PET-MAD-S 1.6 (machine-learned potential) gives RuOs (C2/m) an enthalpy of formation of 0.00 eV/atom. DFT (r2SCAN) predicts that RuCu2Al3 (Pmma) has an average DOS within approximately ±0.4 eV of the Fermi level of 0.289 states/eV per atom. DFT (PBE) predicts that the (110) facet of MoCoSi (F-43m) (9.8 Å thin film) (remark: doubtful) has an average DOS within approximately ±0.2 eV of the Fermi level of 0.606 states/eV per atom. HSE06@PBE gives Te substituting for S (site 5 of 6) in MgZn2S3 (P3m1) (1 in 24) a calculated maximum bandgap in the neighbourhood of the Fermi energy of 2.803 eV and a calculated occupied-unoccupied gap of 2.803 eV. DFT-LDA predicts that a freestanding sheet of As2Se3 (C2/m) (2-layer) has an electron affinity (EA) of 4.73 eV. DFT (PBEsol) gives the neutral point defect V(Ta) (3-fold site) in TaNbN2 (Cm) (24-atom simulation cell) an average DOS within approximately ±0.4 eV of the Fermi level of 0.263 states/eV per atom. optB86b-vdW predicts that a sheet of BiSbSe2Te (C2/m) (1 layer) has an electron affinity (EA) of 4.82 eV. PET-OMat-S (machine-learned potential) predicts that In2GaAsSb2 (P3m1) has a bulk elastic modulus of 41 GPa. DFT (PBE) gives the neutral point defect V(O) (site 3 of 4) in TaNbO5 (P2_1/m) (28-atom simulation cell) an average nearest-neighbor outward relaxation at the defect site of -0.006 Å and a largest displacement magnitude among host-lattice atoms of 0.426 Å. DFT (PBEsol) predicts that the (11-20) facet of WZ InP (6.2 Å thin film) has an electron affinity (EA) of 4.31 eV. When InP (zinc blende, F-43m) is measured, the electron affinity is 4.38 eV (300 K). DFT (r2SCAN) gives MgCdO2 (Pm) a crystal density of 4.994 g/cm3, an average nearest-neighbour interatomic distance of 2.020 Å, an a-axis lattice constant of 5.883 Å, a length of lattice vector b of 3.376 Å, a cell length c of 8.475 Å and an angle β between the conventional lattice vectors a and c of 90.07 deg. DFT (PBEsol) gives the (110) surface of V (Im-3m) (8.5 Å film) (remark: doubtful: it includes the strain energy of another functional's geometry) an E_surf of 2.60 J/m2. Experimentally, V (bcc, Im-3m) has a mean surface energy of 2.5 J/m².